Computed values

Calculations on AuRhO2 (R-3m) (+5.4% shear strain between [1-100] and [0001]) with HSE yield an energy relative to the unstrained cell of 4.061 meV/atom and a shear stress of 1.925 GPa.
With r²SCAN, we obtain for Ba2WO5 (Pnma) (+1.5% biaxial strain in the (001) plane, other dimensions held) an energy relative to the unstrained cell of 3.521 meV/atom and a mean in-plane stress, positive in tension of 2.752 GPa.
With CHGNet 0.3.0 (machine-learned potential), we obtain for CoNi3 (P-6m2) (ε_biax = +1.5% in the (0001) plane, all other strains zero) an energy relative to the unstrained cell of 6.327 meV/atom and a mean in-plane stress, positive in tension of 6.075 GPa.
With GGA-PBEsol, we obtain for Rb2TiBrCl5 (I4mm) (uniaxial strain ∥ [110]: +0.75%) an energy relative to the unstrained cell of 0.062 meV/atom and a uniaxial stress, positive in tension of 0.099 GPa.
Calculations on SrIr2In9 (P6/mmm) (ε_biax = +2.4% in the (11-20) plane, all other strains zero) with MACE-MPA-0 (machine-learned potential) yield an energy relative to the unstrained cell of 9.322 meV/atom and a mean in-plane stress, positive in tension of 2.335 GPa.
Calculations on CaLaIr4As4 (P4/mmm) ((001) plane strained biaxially by +4.5%) with LAK yield an energy relative to the unstrained cell of 47.79 meV/atom and a mean in-plane stress, positive in tension of 7.887 GPa.
Calculations on YGe2 (I4_1/amd) ((001) plane strained biaxially by -2%) with PET-OMat-S (machine-learned potential) yield an energy relative to the unstrained cell of 8.041 meV/atom and a mean in-plane stress, positive in tension of -3.083 GPa.
Calculations on CaRhO6Br (P312) ((0001) plane strained biaxially by -2.4%) with CHGNet 0.3.0 (machine-learned potential) yield an energy relative to the unstrained cell of 8.777 meV/atom and a mean in-plane stress, positive in tension of -4.887 GPa.
Calculations on ilmenite-type CaSnO3 (applied [0001]–[1-100] shear of +2.25%) with rigid-ion Morse (force field) yield an energy relative to the unstrained cell of 1.331 meV/atom and a shear stress of 1.401 GPa.
With r²SCAN, we obtain for RbTaP2O8 (C2/m) (uniaxial strain ∥ [001]: +1%) an energy relative to the unstrained cell of -0.030 meV/atom and a uniaxial stress, positive in tension of 0.326 GPa.
With r²SCAN, we obtain for Cd2Zn5Te7 (R3m) (+1% biaxial strain in the (0001) plane) an energy relative to the unstrained cell of 1.538 meV/atom and a mean in-plane stress, positive in tension of 0.875 GPa.
Calculations on In5SnSb2AsTe (P1) (+3% biaxial strain in the (001) plane) with GGA-PBEsol yield an energy relative to the unstrained cell of 11.65 meV/atom and a mean in-plane stress, positive in tension of 1.833 GPa.
With MACE-MPA-0 (machine-learned potential), we obtain for rutile VO2 (P4_2/mnm) (uniaxial strain ∥ [110]: +3%) an energy relative to the unstrained cell of 6.802 meV/atom and a uniaxial stress, positive in tension of 5.720 GPa.
Calculations on Ta7Pt6 (R-3m) (uniaxial strain ∥ [11-20]: -1.5%) with MACE-MPA-0 (machine-learned potential) yield an energy relative to the unstrained cell of 3.393 meV/atom and a uniaxial stress, positive in tension of -4.429 GPa.
With PET-OMat-S (machine-learned potential), we obtain for Ni8Zn (I4/mmm) (uniaxial strain ∥ [110]: +2%) an energy relative to the unstrained cell of 1.892 meV/atom and a uniaxial stress, positive in tension of 2.818 GPa.
With SevenNet-0+D3(BJ) (machine-learned potential), we obtain for Al2TaNbO8 (Cm) (-3% biaxial strain in the (100) plane, other dimensions held) an energy relative to the unstrained cell of 30.95 meV/atom and a mean in-plane stress, positive in tension of -14.73 GPa.
Calculations on Mg3HgZnS5 (R3m) (+1.5% biaxial strain in the (11-20) plane, other dimensions held) with r²SCAN yield an energy relative to the unstrained cell of 4.325 meV/atom and a mean in-plane stress, positive in tension of 2.046 GPa.
Calculations on In6N4PAs (P3m1) ((0001) plane strained biaxially by +2%) with r²SCAN (remark: doubtful) yield an energy relative to the unstrained cell of 7.129 meV/atom.
With r²SCAN, we obtain for ordered GaP0.5As0.25Sb0.25 (P3m1) ((0001) plane strained biaxially by +1.5%) an energy relative to the unstrained cell of 5.008 meV/atom and a mean in-plane stress, positive in tension of 2.394 GPa.
With PET-OMat-S (machine-learned potential), we obtain for hexagonal close-packed Ni (uniaxial strain ∥ [0001]: +1.5%) an energy relative to the unstrained cell of 2.213 meV/atom and a uniaxial stress, positive in tension of 4.355 GPa.
Calculations on Hg2Zn5S5Se2 (R3m) ((0001) plane strained biaxially by -0.8%) with Stillinger-Weber (force field) yield an energy relative to the unstrained cell of 1.145 meV/atom and a mean in-plane stress, positive in tension of -1.026 GPa.
With CHGNet 0.3.0 (machine-learned potential), we obtain for Zr2Si (I4/mcm) (uniaxial strain ∥ [110]: -2.4%) an energy relative to the unstrained cell of 3.478 meV/atom and a uniaxial stress, positive in tension of -2.295 GPa.
Calculations on Ge4SiC (P3m1) ((0001) plane strained biaxially by -2%) with PET-MAD-S 1.6 (machine-learned potential) yield an energy relative to the unstrained cell of 8.076 meV/atom and a mean in-plane stress, positive in tension of -3.599 GPa.
Calculations on CdZrN2 (I4_1/amd) (uniaxial strain ∥ [001]: +1%) with r²SCAN yield an energy relative to the unstrained cell of 0.410 meV/atom and a uniaxial stress, positive in tension of 1.154 GPa.
With PET-MAD-S 1.6 (machine-learned potential), we obtain for Ti3NiS6 (R-3) ((0001) plane strained biaxially by -0.8%) an energy relative to the unstrained cell of 1.240 meV/atom and a mean in-plane stress, positive in tension of -1.483 GPa.
Calculations on ordered Ga2Si0.75Ge0.25O (C2) (ε_biax = +3% in the (100) plane, all other strains zero) with PET-MAD-S 1.6 (machine-learned potential) yield an energy relative to the unstrained cell of 19.02 meV/atom and a mean in-plane stress, positive in tension of 5.793 GPa.
Calculations on Rh2CoPtAl4 (R-3m) (+2% biaxial strain in the (0001) plane) with MACE-MPA-0 (machine-learned potential) yield an energy relative to the unstrained cell of 11.45 meV/atom and a mean in-plane stress, positive in tension of 6.663 GPa.
With PET-OMAD-S (machine-learned potential), we obtain for BaCd2P2 (P-3m1) ((11-20) plane strained biaxially by +3%) an energy relative to the unstrained cell of 14.54 meV/atom and a mean in-plane stress, positive in tension of 3.013 GPa.
With PET-OMAD-S (machine-learned potential), we obtain for CdGa4P4S (R3m) ((10-10) plane strained biaxially by +0.75%) an energy relative to the unstrained cell of 1.107 meV/atom and a mean in-plane stress, positive in tension of 1.106 GPa.
Calculations on HfFe2Al (Fm-3m) (uniaxially strained by +2% along [110], zero transverse strain) with GGA-PBEsol (remark: doubtful) yield an energy relative to the unstrained cell of 5.204 meV/atom.
With EAM (force field), we obtain for W3Au (Pm-3n) (uniaxial strain ∥ [111]: +0.8%) an energy relative to the unstrained cell of 0.961 meV/atom and a uniaxial stress, positive in tension of 2.267 GPa.
With r²SCAN, we obtain for CsUTiTe5 (Pmma) ((001) plane strained biaxially by +1.6%) (remark: doubtful) an energy relative to the unstrained cell of 2.637 meV/atom.